Task: estimate the r2SCAN result for NaB₃O₅ in Pna2₁.
Answer: electron density of states mass 0.58 m_e, effective density of conduction states at 300 K 1.1e+19 per cm³, distance to the next conduction band 0.88 eV, hole mass 16 m_e, hole density of states mass 18 m_e and effective density of valence states at 300 K 2e+21 per cm³

Q: What does r2SCAN give for AgIn(HPO₄)₂ in P2₁/c?
A: The electron density of states mass is 0.49 m_e, the effective density of conduction states at 300 K is 8.5e+18 per cm³, the distance to the next conduction band is 0.55 eV, the hole density of states mass is 23 m_e, the effective density of valence states at 300 K is 2.7e+21 per cm³ and the distance to the next valence band is 0.00 eV.

Task: estimate the r2SCAN result for GaTaO₄ in Pnc2.
Answer: electron density of states mass 1.9 m_e, effective density of conduction states at 300 K 6.4e+19 per cm³, distance to the next conduction band 0.36 eV, hole mass 2.3 m_e, hole density of states mass 5.7 m_e and effective density of valence states at 300 K 3.4e+20 per cm³

Q: What does r2SCAN+rVV10 give for C₁₄H₁₅ClN₄O in P1̄?
A: The electron density of states mass is 10 m_e, the effective density of conduction states at 300 K is 7.9e+20 per cm³, the distance to the next conduction band is 0.12 eV, the hole mass is 12 m_e, the hole density of states mass is 12 m_e and the effective density of valence states at 300 K is 9.9e+20 per cm³.

Q: What does r2SCAN give for AgAlF₅ in Immm?
A: The electron density of states mass is 9.7 m_e, the effective density of conduction states at 300 K is 7.5e+20 per cm³, the hole mass is 3.4 m_e, the hole density of states mass is 8.9 m_e, the effective density of valence states at 300 K is 6.7e+20 per cm³ and the distance to the next valence band of its spin is 0.40 eV.

Task: estimate the r2SCAN result for Gd3ScO6 in Cmc21.
Answer: electron density of states mass 4.8 m_e, effective density of conduction states at 300 K 2.6e+20 per cm³, distance to the next conduction band of its spin 0.37 eV, hole mass 3.0 m_e, hole density of states mass 4.7 m_e and effective density of valence states at 300 K 2.5e+20 per cm³

Q: What does r2SCAN+rVV10 give for Ba2LaPaAs4 in P2/m?
A: The electron density of states mass is 0.55 m_e, the effective density of conduction states at 300 K is 1e+19 per cm³, the distance to the next conduction band is 0.07 eV, the hole mass is 0.44 m_e, the hole density of states mass is 0.46 m_e and the effective density of valence states at 300 K is 7.7e+18 per cm³.

Task: estimate the r2SCAN result for Sr(BrO3)2·H2O in C2/c.
Answer: electron density of states mass 3.2 m_e, effective density of conduction states at 300 K 1.4e+20 per cm³, distance to the next conduction band 0.22 eV, hole mass 8.2 m_e, hole density of states mass 12 m_e and effective density of valence states at 300 K 1e+21 per cm³

Task: estimate the r2SCAN+rVV10 result for Cs2U2S5 in Cmce.
Answer: electron density of states mass 5.9 m_e, effective density of conduction states at 300 K 3.6e+20 per cm³, distance to the next conduction band of its spin 0.01 eV, hole mass 11 m_e, hole density of states mass 6.8 m_e and effective density of valence states at 300 K 4.4e+20 per cm³

Q: What does r2SCAN give for PdGaF₆ in P1̄?
A: The electron density of states mass is 20 m_e, the effective density of conduction states at 300 K is 2.3e+21 per cm³, the distance to the next conduction band of its spin is 0.38 eV, the hole mass is 5.4 m_e, the hole density of states mass is 5.2 m_e and the effective density of valence states at 300 K is 3e+20 per cm³.

Task: estimate the r2SCAN result for Na₃LiCuTeO₆ in C2.
Answer: electron density of states mass 7.2 m_e, effective density of conduction states at 300 K 4.9e+20 per cm³, distance to the next conduction band of its spin 1.82 eV, distance to the conduction bottom of the other spin 0.98 eV, hole mass 15 m_e and hole density of states mass 8.4 m_e

Q: What does r2SCAN+rVV10 give for Na3Nd3ZrSe8 in R-3m?
A: The electron density of states mass is 0.69 m_e, the effective density of conduction states at 300 K is 1.4e+19 per cm³, the distance to the next conduction band is 0.15 eV, the hole mass is 0.94 m_e, the hole density of states mass is 2.2 m_e and the effective density of valence states at 300 K is 8.3e+19 per cm³.

Task: estimate the r2SCAN result for KBS₃ in P2₁/c.
Answer: electron density of states mass 4.5 m_e, effective density of conduction states at 300 K 2.4e+20 per cm³, distance to the next conduction band 0.00 eV, hole mass 1.8 m_e, hole density of states mass 2.5 m_e and effective density of valence states at 300 K 1e+20 per cm³

Task: estimate the r2SCAN+U result for Mg2V3O8 in P63mc.
Answer: electron density of states mass 7.9 m_e, effective density of conduction states at 300 K 5.6e+20 per cm³, distance to the next conduction band of its spin 0.00 eV, distance to the conduction bottom of the other spin 0.63 eV, hole mass 14 m_e and hole density of states mass 15 m_e

Q: What does r2SCAN give for LaHoPdSe₃ in P2₁/m?
A: The electron density of states mass is 0.73 m_e, the effective density of conduction states at 300 K is 1.6e+19 per cm³, the distance to the next conduction band is 0.25 eV, the hole mass is 0.77 m_e, the hole density of states mass is 0.92 m_e and the effective density of valence states at 300 K is 2.2e+19 per cm³.

Task: estimate the r2SCAN+rVV10 result for AgPbUS₄ in Imma.
Answer: electron density of states mass 7.4 m_e, effective density of conduction states at 300 K 5e+20 per cm³, distance to the next conduction band of its spin 0.00 eV, hole mass 0.97 m_e, hole density of states mass 1.0 m_e and effective density of valence states at 300 K 2.6e+19 per cm³

Task: estimate the r2SCAN result for ScSe₂ in C2/m.
Answer: electron density of states mass 0.91 m_e, effective density of conduction states at 300 K 2.2e+19 per cm³, distance to the next conduction band 0.66 eV, hole mass 0.43 m_e, hole density of states mass 0.65 m_e and effective density of valence states at 300 K 1.3e+19 per cm³

Q: What does r2SCAN give for Sc₂P₃N₇ in P4̄2₁m?
A: The electron density of states mass is 1.3 m_e, the effective density of conduction states at 300 K is 3.7e+19 per cm³, the distance to the next conduction band is 0.43 eV, the hole mass is 1.8 m_e, the hole density of states mass is 3.9 m_e and the effective density of valence states at 300 K is 1.9e+20 per cm³.

Task: estimate the r2SCAN+rVV10 result for Rb₂TcBr₅Cl in I4mm.
Answer: electron density of states mass 2.9 m_e, effective density of conduction states at 300 K 1.2e+20 per cm³, distance to the next conduction band of its spin 0.09 eV, hole mass 1.9 m_e, hole density of states mass 4.6 m_e and effective density of valence states at 300 K 2.4e+20 per cm³

Task: estimate the r2SCAN+U+rVV10 result for CsFePuCl₆ in C2.
Answer: electron density of states mass 15 m_e, effective density of conduction states at 300 K 1.5e+21 per cm³, distance to the next conduction band of its spin 0.01 eV, distance to the conduction bottom of the other spin 1.69 eV, hole density of states mass 22 m_e and effective density of valence states at 300 K 2.6e+21 per cm³

Task: estimate the r2SCAN result for Rb2CuAuO4 in Amm2.
Answer: electron density of states mass 2.5 m_e, effective density of conduction states at 300 K 9.7e+19 per cm³, distance to the next conduction band 1.22 eV, hole mass 2.5 m_e, hole density of states mass 7.6 m_e and effective density of valence states at 300 K 5.3e+20 per cm³

Task: estimate the r2SCAN+rVV10 result for BaPb₅S₆ in C2/m.
Answer: electron density of states mass 0.25 m_e, effective density of conduction states at 300 K 3.2e+18 per cm³, distance to the next conduction band 0.67 eV, hole mass 0.40 m_e, hole density of states mass 0.58 m_e and effective density of valence states at 300 K 1.1e+19 per cm³

Q: What does r2SCAN+rVV10 give for C₁₆H₁₂CoO₆ in P2₁/c?
A: The electron density of states mass is 5.4 m_e, the effective density of conduction states at 300 K is 3.2e+20 per cm³, the distance to the next conduction band of its spin is 0.10 eV, the hole density of states mass is 16 m_e, the effective density of valence states at 300 K is 1.7e+21 per cm³ and the distance to the next valence band of its spin is 0.18 eV.

Q: What does r2SCAN give for CaCuAsO₄ in Imma?
A: The electron density of states mass is 0.81 m_e, the effective density of conduction states at 300 K is 1.8e+19 per cm³, the distance to the next conduction band is 0.68 eV, the hole mass is 1.4 m_e, the hole density of states mass is 2.0 m_e and the effective density of valence states at 300 K is 7.1e+19 per cm³.